When SrCu₂O₄ (Pmna, no. 53) (keeping the CaCu₂O₄ lattice) is calculated with DFT (r2SCAN), the average nearest-neighbor distance is 1.892 Å and the ⟨d⟩ from the Sr site to its 8 NNs is 2.459 Å.
We ran DFT-PBEsol on FeNbF₆ (Fm-3m, no. 225) (+1% equibiaxial strain in (001), other strain components zero) and found that its average nearest-neighbor distance is 1.978 Å, its shortest Fe–neighbor distance in the first coordination shell is 2.025 Å and its longest Fe–neighbour distance in the first coordination sphere is 2.061 Å.
When Zr₂Te₃SeCl₄ (Cm, no. 8) (under +1.5% shear between [100] and [010]) is calculated with hybrid DFT (HSE06), the average nearest-neighbor distance is 2.566 Å, the shortest Se–neighbor distance in the first coordination shell is 2.501 Å and the longest Se–neighbour distance in the first coordination sphere is 3.124 Å.
When ScHfTi₂O₄ (P2/m, no. 10) (keeping the ScHfTi₂N₄ lattice) is calculated with DFT (r2SCAN), the average nearest-neighbor distance is 2.162 Å and the ⟨d⟩ from the O site to its 6 NNs is 2.187 Å.
When BeCdGe2P4 (I-4) (on the lattice of BeCdSi2P4) is calculated with DFT (r2SCAN), the average nearest-neighbor distance is 2.241 Å and the ⟨d⟩ from the Ge site to its 4 NNs is 2.304 Å.
We ran DFT (r2SCAN) on RbSnH (P21/m) (on the lattice of KSnH) and found that its average nearest-neighbor distance is 2.111 Å and its ⟨d⟩ from the Rb site to its 3 NNs is 2.773 Å.
We ran DFT (r2SCAN) on BaYCuS3 (Cmcm) (+2.25% shear strain between [001] and [010]) and found that its average nearest-neighbor distance is 2.538 Å, its shortest Cu–neighbor distance in the first coordination shell is 2.326 Å and its longest Cu–neighbour distance in the first coordination sphere is 2.400 Å.
When RbLiMg₃O₄ (Cm, no. 8) (keeping the RbLiCd₃O₄ lattice) is calculated with hybrid DFT (HSE06), the average nearest-neighbor distance is 2.152 Å and the average distance from the Mg site to the atoms in its nearest-neighbour shell is 2.155 Å.
We ran hybrid DFT (HSE06) on TiSi₂C₃ (Pmm2, no. 25) (keeping the ZrSi₂C₃ lattice) and found that its average nearest-neighbor distance is 1.965 Å and its ⟨d⟩ from the Ti site to its 4 NNs is 2.064 Å.
We ran r2SCAN+rVV10 on SnGe₃Se₃Te (Pm, no. 6) (-2.4% equibiaxial strain in (001), other strain components zero) and found that its average nearest-neighbor distance is 2.616 Å, its shortest Ge–neighbor distance in the first coordination shell is 2.542 Å and its longest Ge–neighbour distance in the first coordination sphere is 2.761 Å.
When BaSi (Imma) (on the lattice of BaAl) is calculated with DFT-PBEsol, the average nearest-neighbor distance is 3.016 Å and the ⟨d⟩ from the Si site to its 2 NNs is 2.467 Å.
We ran DFT (r2SCAN) on TiGa (P4/mmm) (on the lattice of TiAl) and found that its average nearest-neighbor distance is 2.804 Å and its ⟨d⟩ from the Ga site to its 12 NNs is 2.891 Å.
We ran hybrid DFT (HSE06) on AgCd₂GaTe₄ (I-42m, no. 121) (+1% equibiaxial strain in (001), other strain components zero) and found that its average nearest-neighbor distance is 2.729 Å, its shortest Ag–neighbor distance in the first coordination shell is 2.848 Å and its longest Ag–neighbour distance in the first coordination sphere is 2.848 Å.
We ran DFT (r2SCAN) on CaAu₂GaAl (I-4m2, no. 119) (keeping the CaZn₂GaAl lattice) and found that its average nearest-neighbor distance is 2.657 Å and its ⟨d⟩ from the Au site to its 5 NNs is 2.552 Å.
When calcium fluoroberyllate (I4₁/a, no. 88) (under +1.8% shear between [110] and [001]) is calculated with DFT (r2SCAN), the average nearest-neighbor distance is 1.692 Å, the shortest Ca–neighbor distance in the first coordination shell is 2.333 Å and the longest Ca–neighbour distance in the first coordination sphere is 2.410 Å.
We ran DFT (r2SCAN) on Li2AuSi (F-43m) (on the lattice of Li2AuGe) and found that its average nearest-neighbor distance is 2.675 Å and its ⟨d⟩ from the Si site to its 8 NNs is 2.675 Å.
We ran DFT (r2SCAN) on Na2TlSbSe4 (I-42m) (on the lattice of Na2TlPSe4) and found that its average nearest-neighbor distance is 2.670 Å and its ⟨d⟩ from the Sb site to its 4 NNs is 2.476 Å.
When YAlF6 (Fm-3m) (on the lattice of YGaF6) is calculated with DFT (r2SCAN), the average nearest-neighbor distance is 1.885 Å and the ⟨d⟩ from the Al site to its 6 NNs is 1.837 Å.
When LaYO₄ (Cm, no. 8) (keeping the LuYO₄ lattice) is calculated with DFT (r2SCAN), the average nearest-neighbor distance is 1.957 Å and the ⟨d⟩ from the La site to its 7 NNs is 2.364 Å.
When Al₂PSb (C2/m, no. 12) (keeping the Ga₂PSb lattice) is calculated with DFT-PBEsol, the average nearest-neighbor distance is 2.625 Å and the ⟨d⟩ from the Al site to its 3 NNs is 2.537 Å.
When B3P2Sb (P3m1) (+1.5% biaxial strain in the (0001) plane, other dimensions held) is calculated with DFT (r2SCAN), the average nearest-neighbor distance is 2.006 Å, the shortest Sb–neighbor distance in the first coordination shell is 2.169 Å and the longest Sb–neighbour distance in the first coordination sphere is 2.302 Å.
When PbCdSSe (P6₃mc, no. 186) (keeping the HgCdSSe lattice) is calculated with hybrid DFT (HSE06), the average nearest-neighbor distance is 2.524 Å and the ⟨d⟩ from the Pb site to its 4 NNs is 2.715 Å.
We ran DFT (r2SCAN) on B6Sb5P (P31m) (+1.5% shear strain between [11-20] and [0001]) and found that its average nearest-neighbor distance is 2.132 Å, its shortest P–neighbor distance in the first coordination shell is 1.984 Å and its longest P–neighbour distance in the first coordination sphere is 2.001 Å.
When TaPt (Amm2, no. 38) (keeping the MoPt lattice) is calculated with DFT (r2SCAN), the average nearest-neighbor distance is 2.687 Å and the ⟨d⟩ from the Ta site to its 12 NNs is 2.790 Å.